Calculated properties

Formula, Space group, Case, Theory, Result
Nb2MoTaTi2C6, C2, "biaxial ε∥ = -1%, (001) plane", MN15-L, D(E) averaged from about 0.4 eV below to about 0.4 eV above EF 0.302 states/eV per atom
W3Te4, P63/m, lattice fixed to that of Nb3Te4, r2SCAN+SOC, D(E) averaged from about 0.4 eV below to about 0.4 eV above EF 0.729 states/eV per atom
Ga2Al2YSr, Imm2, -, DFT (LDA), D(E) averaged from about 0.4 eV below to about 0.4 eV above EF 0.499 states/eV per atom; enthalpy of mixing ΔH_mix from the F-43m end members SrYAl4 and SrYGa4 -13.72 meV atom⁻¹
VBi2O5, Cmc21, -, DFT-r2SCAN, D(E) averaged from about 0.4 eV below to about 0.4 eV above EF 0.157 states/eV per atom; spin polarisation in the vicinity of the Fermi level 98.70 %; maximum atom-resolved spin moment 0.795 Bohr magnetons
CdCo2Ge2, C2/m, -, SG4, D(E) averaged from about 0.4 eV below to about 0.4 eV above EF 0.915 states/eV per atom
AlIn4Ir4B, C2/m, -, N12, D(E) averaged from about 0.4 eV below to about 0.4 eV above EF 0.348 states/eV per atom
paramontroseite VO2, -, strained +1.8% in shear between [001] and [100], DFT (LDA), D(E) averaged from about 0.4 eV below to about 0.4 eV above EF 0.612 states/eV per atom; spin polarisation in the vicinity of the Fermi level 64.09 %; maximum atom-resolved spin moment 0.976 Bohr magnetons
La6AsP3Se2, C2, -, optB88-vdW, D(E) averaged from about 0.4 eV below to about 0.4 eV above EF 0.366 states/eV per atom
GaAl2Pt9, P-3m1, -, r2SCAN+rVV10, D(E) averaged from about 0.4 eV below to about 0.4 eV above EF 0.572 states/eV per atom
NbZr3Hf2N6, P-62m, -, TM, D(E) averaged from about 0.4 eV below to about 0.4 eV above EF 0.323 states/eV per atom
Au2Nb, P6/mmm, -, LAK, D(E) averaged from about 0.4 eV below to about 0.4 eV above EF 0.324 states/eV per atom
Nb4Se3S5, Cm, -, rVV10, D(E) averaged from about 0.4 eV below to about 0.4 eV above EF 0.565 states/eV per atom; Hill shear modulus 28.18 GPa; VRH Young's modulus 69.64 GPa; Γ-point frequency of the computational cell's topmost phonon branch 353.9 cm⁻¹; enthalpy of mixing ΔH_mix from the P-3m1 end members NbSe2 and NbS2 -0.134 meV atom⁻¹; Voigt-Reuss-Hill Poisson ratio ν_VRH 0.236
TiCrAs2, P-3m1, -, r2SCAN+rVV10, D(E) averaged from about 0.4 eV below to about 0.4 eV above EF 0.536 states/eV per atom; maximum atom-resolved spin moment 2.990 Bohr magnetons
Nb8Te3S, I4mm, -, HSE12s, D(E) averaged from about 0.4 eV below to about 0.4 eV above EF 0.525 states/eV per atom
Ag2BaSb4, Fddd, -, MS1, D(E) averaged from about 0.4 eV below to about 0.4 eV above EF 0.230 states/eV per atom
PbIr, P63/mmc, -, HISS, D(E) averaged from about 0.4 eV below to about 0.4 eV above EF 0.322 states/eV per atom